polar orthorhombic Hf$_{0.5}$Zr$_{0.5}$O$_2$ (space group 29) with cation-site Mg at 9.38% and compensating O vacancies on 4.69% of the O sublattice (zero stress, one Zr$_{15}$Hf$_{14}$Mg$_3$O$_{61}$ special quasirandom structure (SQS)) was studied in DFT-PBEsol, where its one third of the trace of the static dielectric tensor at fixed strain equals 26.5, its long-axis (a) static dielectric constant, strain-clamped equals 21.5, its ε$_{22}$(0), electronic plus ionic, at fixed strain equals 26.4 and its ε$_{cc}$(0) at fixed strain, c being the polar axis equals 31.5.
hcp Ru (11$\bar{2}$3)[1$\bar{1}$00] symmetric tilt grain boundary containing S (Γ = 1/0.83 atoms/nm²) was studied in DFT (r2SCAN) (remark: not checked against measurements; the host has moments that may be an artifact), where its solute segregation energy at the fracture surface, lowest-energy site of both surfaces, relative to a substitutional site in bulk Ru (negative means attraction to the surface) equals -5.07 eV.
Within ωB97M-V/SMD//B3LYP-D4 with no outer waters, the aqueous equilibrium [TiO(OH)4]²⁻ + H4SiO4 ⇌ [Ti(H3SiO4)(OH)5]²⁻ (ligand, in any protonation state: silicate) (remark: not checked against measurements, and ωB97M-V/SMD's mean absolute error on binding constants is 8.1 log units) is found to have a log10(K$_{eq}$) at T = 25 °C of 3.5 and a standard Gibbs free energy of reaction at 25 °C of -20.1 kJ/mol.
tetragonal Hf$_{0.5}$Zr$_{0.5}$O$_2$ (P42/nmc) whose O sites are 3.12% vacant, uncompensated (epitaxially strained to the (001) plane of the polar phase at 0% biaxial strain, in its own lowest-energy orientation, single Hf$_{16}$Zr$_{16}$O$_{62}$ SQS) was studied in r2SCAN+rVV10 (remark: not checked against measurements), where its smallest pseudocubic lattice constant equals 5.041 Å, its intermediate edge length of the pseudocubic cell equals 5.054 Å and its longest cell edge in the pseudocubic setting equals 5.247 Å.
A B atom (bonded to 4 H and B, and to Ti of the surface) of intact adsorbed B2H6 on clean (001) face of TiSi$_2$ in the C54 structure (at a coverage of 0.64/nm²) was studied in r2SCAN ΔSCF on r2SCAN+rVV10 geometries (remark: its lab check passed, but had no case like this; the thin slab distorts; the surface is metastable, as it has a lower form; at best metastable, as a reacted form is lower), where its boron 1s electron binding energy below the Fermi level after calibration against a single experimental peak equals 189.90 eV.
Within r2SCAN+rVV10, one HF molecule in organosilicate glass (SiCOH) with CH3/Si = 1 (Si$_{22}$C$_{22}$O$_{33}$H$_{66}$ model) (remark: not checked against measurements; the glass is a bond-switching model; in some cells a lower path may be missing, or one of the path's saddles is unconfirmed, so the barrier may be too low, or the top is approximate, as no saddle converged) is found to have an activation energy for permeation, from the gas phase to the top of the easiest path through the glass (median of 5 cells) of -0.18 eV, a ZPE-corrected permeation barrier (highest point on the lowest-barrier path through the glass, relative to the free gas, median of 5 cells) of -0.11 eV, a median diffusion barrier over 5 cells (highest point on the lowest-barrier path through the glass, relative to the lowest-energy site) of 0.39 eV and a median ZPE-corrected diffusion barrier over 5 cells, from the most stable site to the highest point of the easiest path through the amorphous network of 0.39 eV.
Within rev-vdW-DF2 on r2SCAN+rVV10 geometries, the reaction Al-N + H2O → Al-OH + H-N of one molecule with one Al-N bond in amorphous Al3O3N (at one 1.87 Å bond picked for a low transition state, with the attacked Al bonded to 2 O and 2 N, and the leaving N to 4 Al at angles of 82°, 110° and 156° to the bond) (remark: barely checked against measurements; a learned potential made the glass; probably about 0.2 eV too low, to judge by coupled cluster on molecules; the search is unsure in glasses with a metal) is found to have a transition-state energy relative to the gas-phase molecule and pristine glass of 0.45 eV.
The etch step (*NH)2(*O)SiF + CH3F(g) → (*NH)(*O)SiF2 + *NH(CH3) (CH3F breaking the Si-N back bond; NH in place of two of the site's O neighbours) on hydroxylated (101) surface of α-cristobalite SiO$_2$ with 4.9 single silanol groups nm⁻² (cell area 1.63 nm²) was studied in ωB97M-V//r2SCAN+rVV10 with a CCSD(T) cluster correction (remark: r2SCAN+rVV10 missed its lab check on barriers; a lower path may exist), where its intrinsic activation energy (relative to the adsorbed reactant) equals 3.27 eV, its ΔE$_{TS}$ (relative to the separated reactants) equals 2.79 eV and its backward barrier from an intermediate equals 2.94 eV.
Within ωB97M-V/SMD//B3LYP-D4, the reaction Al(OH)$_2$(H$_2$O)-OAl(OH)$_2$(H$_2$O) + CH3COOH (aq, Al-O cleavage, Al$_2$O$_3$ cluster model) (3 extra explicit H2O, [etchant] = 1 M, incoming ligand coordinates to the metal first) (remark: this method missed its lab check; the metal has fewer neighbors than in many solids, so may react far more easily than its film; the metal may hold too few waters; ωB97M-V's barriers on metals are below measured ones; forms with a further bridge, which can be much lower, were left out) is found to have a gas-phase electronic contribution to the activation free energy at 25 °C of 51.7 kJ/mol, a continuum solvation correction ΔΔG_solv to the free-energy barrier at 25 °C of 8.5 kJ/mol, a zero-point correction to the Gibbs free energy barrier at 25 °C of -6.4 kJ/mol, a ΔH‡_thermal (25 °C, excl. ZPE) of -1.4 kJ/mol and an activation entropy term −TΔS‡ at 25 °C of 2.2 kJ/mol.
the product complex of the gas-phase protolysis CoCp(CO)2 + HI → CoI(CO)2 + CpH (calculated as a singlet) was studied in ωB97M-V//ωB97X-D3(BJ) (remark: not checked against measurements), where its H$_{rel}$ (298 K, separated reactants as zero) equals -22.8 kJ/mol.
Within transition-state theory on r2SCAN+rVV10, a single Mo adatom on Cu(100) under 3% of biaxial tension (remark: not checked against measurements) is found to have a single-path hopping rate in the most favourable direction at 25 °C of 18000 s⁻¹, a single-path hopping rate in the most favourable direction at 100 °C of 790000 s⁻¹, a single-path hopping rate in the most favourable direction at 250 °C of 6e+07 s⁻¹ and a single-path hopping rate in the most favourable direction at 400 °C of 6.6e+08 s⁻¹.
NH$_3$ on an initially clean (10$\bar{1}$0) surface of GaN (coverage 1.01 × 10¹⁴ cm⁻², molecular state) was studied in r2SCAN+rVV10, where its adsorption-induced deformation energy of the surface equals 0.21 eV, its adsorbate strain energy (distortion/interaction analysis) equals 0.04 eV, its E$_{int}$ between the deformed adsorbate and surface equals -1.90 eV, its nonlocal correlation contribution to the adsorption energy (dispersion) equals -0.15 eV, its change in zero-point energy upon adsorption equals 0.12 eV and its ω$_{max}$ of the adsorbate (harmonic) equals 3568 cm⁻¹.
the reaction CH2NH2* → CH2* + NH2* on Ir(111) was studied in r2SCAN+rVV10//rev-vdW-DF2 (remark: not checked against measurements), where its ΔE$_{rxn}$ (species adsorbed separately) equals 0.26 eV.
An O atom (bonded to 3 In; 3.18 Å from the defect) at an O vacancy (charge 0; the missing O was bonded to 3 In and 1 Zn; nearest metals Zn at 1.8 Å, In at 2.1 Å, In at 2.6 Å, In at 2.7 Å and Ga at 3.1 Å) in amorphous In-Ga-Zn oxide (In:Ga:Zn = 4:2:3) was studied in DFT (r2SCAN) (remark: such values missed their lab check; a learned potential made the glass), where its ¹⁷O quadrupole coupling constant (C_Q) equals 5.22 MHz and its EFG tensor asymmetry equals 0.58.
Within r2SCAN+rVV10, ZnEt2 adsorbed on bare θ-TaN(0001), ending in Ta (coverage 1.12 × 10¹⁴ cm⁻², molecular state) (remark: this method missed its lab check; the surface is metastable, as it has a lower form; at best metastable, as a reacted form is lower in r2SCAN+rVV10) is found to have an E$_{slab}$+ads − E$_{slab}$ − E$_{ads}$,free of -2.40 eV.
the gas-phase reaction CoCp(CO)2 → CoCp(CO) + CO was studied in ωB97M(2)//PBE0-D3(BJ) (remark: this method missed its lab check; far from the other functionals), where its BDE at 298 K equals 299.4 kJ/mol.